## orthorhombic Os-Ga compound OsGa2 (Fddd), (001) facet, slab thickness = 10.9 Å
PET-MAD-S 1.6 (machine-learned potential) results
surface energy: 1.94 J/m²